DFT results

1. Sn3Co6TiZr2 (Immm): PBEsol ZrCo2Sn–TiCo2Sn mixing energy (Fm-3m endmembers as reference) 7.075 meV/atom, Poisson's ratio (Voigt–Reuss–Hill average) 0.297, v_L (polycrystal) 5.652 km s⁻¹, v_t (polycrystal) 3.037 km s⁻¹, Debye temperature from elastic constants 414.3 K